First-principles data

We ran r²SCAN on Hg at the Σ9 (221)[1-10] symmetric tilt grain boundary in fcc Al (one solute atom per 0.96 nm²) (remark: this method missed its lab check) and found that its energy change on moving the solute from a substitutional site in bulk Al to the most stable segregation site is -0.49 eV.